Simulation summary

We ran rVV10 on ScSbSe2S (Pm) and found that its m_e* is 0.73 mₑ.
We ran r2SCAN on AlGaSeSTe (Cc) and found that its m_e* is 0.41 mₑ.
We ran r2SCAN on HgZn4SeTe4 (P1) and found that its m_e* is 0.09 mₑ.
When the molybdenum tungsten oxide MoWO6 (P-1) is calculated with rev-vdW-DF2 (remark: doubtful), the m_e* is 0.64 mₑ.
We ran r²SCAN+D3(BJ) on Y2STeSe (Cm) (remark: doubtful) and found that its m_e* is 0.65 mₑ.
When InAt3 (C2/m) is calculated with rVV10 (remark: doubtful), the m_e* is 0.08 mₑ.
When a two-dimensional (2D) nanosheet of hafnium platinum sulfide HfPt3S8 (C2/m) (2 layers thick) is calculated with HSE06+D3, the m_e* is 0.31 mₑ.
When HgSrO2 (R-3m) is calculated with r2SCAN, the m_e* is 0.59 mₑ.
We ran SCAN+rVV10 on Sr2CaBN3 (P4/mmm) and found that its m_e* is 0.32 mₑ.
When KTaO3 (Amm2) is calculated with EV93, the m_e* is 0.43 mₑ. Measurements on KTaO3 (perovskite, Pm-3m) find an electron mass of 0.8 m_e (density-of-states, Seebeck coefficient).
We ran r2SCAN on Zn3CdSe3Te (P3m1) and found that its m_e* is 0.10 mₑ.
We ran LDA on Na2SeS (P63mc) and found that its m_e* is 0.28 mₑ.
We ran PBEsol on SnSi3O8 (P3) and found that its m_e* is 0.73 mₑ.
We ran PBEsol on the rubidium sodium magnesium oxide RbNaMgO2 (C2/c) and found that its m_e* is 0.34 mₑ.
When Ga2In2CdZnSe4Te4 (C2) is calculated with HSE06, the m_e* is 0.17 mₑ.
We ran rev-vdW-DF2 on Te2BiAsCl2 (Cm) and found that its m_e* is 0.23 mₑ.
When W3SeO12 (R-3) is calculated with EV93 (remark: doubtful), the m_e* is 0.62 mₑ.
When CaCs2ICl3 (Immm) is calculated with WC, the m_e* is 0.40 mₑ.
We ran r²SCAN+D3(BJ)-ATM on the copper cadmium aluminum sulfide CuCdAlS3 (Cm) and found that its m_e* is 0.21 mₑ.
When Sn2Ge3SeTe4 (R3m) is calculated with rev-vdW-DF2, the m_e* is 0.30 mₑ.
We ran HSE03 on Be2SeTe (I-42d) (remark: doubtful) and found that its m_e* is 0.33 mₑ.
We ran PBEsol on the rubidium potassium thorium selenide Rb5K3Th2Se8 (P1) and found that its m_e* is 0.43 mₑ.
We ran r2SCAN on Cu2CdSnS4 (CCdTS) (Fmm2) and found that its m_e* is 0.08 mₑ.
When Ag3I2ClBr6 (C2/m) is calculated with PBEsol+D3 (remark: doubtful: the gap is so narrow that the bands may be inverted), the m_e* is 0.47 mₑ.